Computed values

In$_{2}$Au$_{3}$Ba (No. 63)
functional: r²SCAN
formation energy from the elements: -0.57 eV per atom